First-principles data

Formula & Symmetry & System & Method & Remark & Result \\
\hline
orthorhombic MnLiAsO & No. 51 & - & DFT-HSE06 & - & net magnetization 0.00 Bohr magnetons per atom \\
Hf6TlGaN & F-43m & - & DFT-HSE06 & doubtful: it includes the strain energy of another functional's geometry & enthalpy of formation -0.49 eV per atom \\
AcFeO6Cl & P312 & - & MGGAC & doubtful: the average over energy may be far from the value at the Fermi level itself, and can even change the other way & near-Fermi-level density of states (DOS, window half-width ≈ 0.2 eV) 0.217 states/eV per atom \\
rhombohedral Sn$_3$Te$_4$ & No. 166 & - & r²SCAN+rVV10 & - & near-Fermi-level density of states (DOS, window half-width ≈ 0.2 eV) 0.194 states/eV per atom \\
tetragonal GaScH$_4$F$_2$ & No. 139 & - & DFT-PBEsol & - & cell volume per atom 13.3 Å^3/atom \\
hexagonal BiCu$_3$ & No. 194 & - & SG4 & - & cell volume per atom 15.6 Å^3/atom \\
tetragonal Sn$_3$Tl$_5$ & No. 123 & - & DFT (LDA) & - & near-Fermi-level density of states (DOS, window half-width ≈ 0.2 eV) 0.477 states/eV per atom \\
monoclinic AlGaNSb & No. 8 & Cm ordered phase, 58% dissimilar pairs & DFT-r2SCAN & - & enthalpy of formation -0.30 eV per atom \\
V4CoNi4 & I4/mmm & - & DFT-r2SCAN & - & cell volume per atom 11.5 Å^3/atom \\
C6H16Al2Cl4N2 & P-1 & - & rVV10 & - & lowest optical-branch frequency at the BZ center (negative for an imaginary mode) 47.22 1/cm \\
tetragonal ordered Hf$_{0.25}$Zr$_{0.25}$Ti$_{0.5}$O$_2$ & No. 111 & - & DFT (LDA) & - & calculated bandgap 2.37 eV \\
monoclinic Cd$_3$Ag$_2$Y$_2$ & No. 12 & - & DFT-r2SCAN & - & enthalpy of formation -0.32 eV per atom \\
Sn2Pb3Si3 & Amm2 & - & AM05 & - & near-Fermi-level density of states (DOS, window half-width ≈ 0.2 eV) 0.143 states/eV per atom \\
orthorhombic Mg$_2$HgTe$_3$ & No. 44 & - & DFT-r2SCAN & - & calculated bandgap 1.65 eV \\
tetragonal CuAu$_3$S$_2$ & No. 141 & - & DFT-r2SCAN & - & volumetric mass density 9.870 g cm⁻³; mean NN distance 2.275 Å; a 9.079 Å; c-axis lattice parameter 11.73 Å; mean first-shell distance at the Au site 2.629 Å \\
Cr4CoNiB4 & Pmmm & +2% biaxial strain in the (100) plane & DFT-HSE06 & - & calculated bandgap 0.00 eV \\
cubic Co$_7$Ta & No. 225 & - & DFT-HSE06 & - & largest atomic spin magnetic moment 1.887 Bohr magnetons \\
monoclinic Si$_4$C$_3$Ge & No. 6 & +3.6% shear, axes [100] and [010] & DFT-r2SCAN & - & near-Fermi-level density of states (DOS, window half-width ≈ 0.2 eV) 0.093 states/eV per atom; energy difference ΔE with respect to the unstrained lattice 5.369 meV/atom; τ 3.795 GPa \\
Mn2Co3Ge & P63/mmc & - & BEEF-vdW & - & calculated bandgap 0.00 eV \\
monoclinic Sn$_2$CdPb$_5$Te$_8$ & No. 8 & - & DFT-r2SCAN & - & enthalpy of formation -0.43 eV per atom \\
orthorhombic NiNbTa & No. 69 & - & SevenNet-l3i5 (machine-learned potential) & without LO-TO splitting & ω$_{max}$(Γ) 322 1/cm \\
monoclinic Ni$_2$Pd$_2$PtFe$_2$ & No. 12 & - & DFT-PBEsol & - & a 8.198 Å; lattice constant b 3.748 Å; c-axis lattice parameter 5.879 Å; volumetric mass density 11.87 g cm⁻³; mean NN distance 2.515 Å; conventional-cell β 99.53 deg \\
Ti4CoCu3 & Pmm2 & - & DFT-PBEsol & - & net magnetization 0.04 Bohr magnetons per atom \\
tetragonal MoTiCN & No. 123 & at the lattice parameters of TiZrCN & DFT-r2SCAN & - & mean NN distance 2.233 Å; average nearest-neighbor distance at the 6-coordinate Mo site 2.242 Å \\
orthorhombic ordered Hg$_{0.75}$Cd$_{0.25}$S$_{0.5}$Se$_{0.5}$ & No. 35 & - & PET-MAD-S 1.6 (machine-learned potential) & - & enthalpy of formation -0.37 eV per atom \\
rhombohedral Ni$_2$Rh$_3$ & No. 166 & - & DFT-r2SCAN & - & enthalpy of formation 0.06 eV per atom \\
rhombohedral Cr$_3$V$_3$Ge$_2$ & No. 155 & - & MS-B86bl & - & cell volume per atom 12.4 Å^3/atom \\
triclinic C$_3$Br$_6$ & No. 2 & - & rVV10 & doubtful & hole conductivity effective mass (directional harmonic mean) 2.275 m0 \\
ZrV2SnSe8 & P-3m1 & spins alternating (0001) planes & r²SCAN+D3(BJ) & - & net magnetization 0.00 Bohr magnetons per atom \\
orthorhombic Ni$_2$Co$_3$Ir & No. 38 & - & SevenNet-0 (machine-learned potential) & - & lowest optical-branch frequency at the BZ center (negative for an imaginary mode) 83.94 1/cm \\
rhombohedral ordered CdS$_{0.25}$Se$_{0.5}$Te$_{0.25}$ & No. 160 & - & vdW-DF-C09 & doubtful: it includes the strain energy of another functional's geometry & enthalpy of formation -0.47 eV per atom \\
Sc3CoAg2 & P4/mmm & - & WC & - & near-Fermi-level density of states (DOS, window half-width ≈ 0.2 eV) 0.807 states/eV per atom; spin polarisation near the Fermi level 1.44 %; largest atomic spin magnetic moment 0.705 Bohr magnetons \\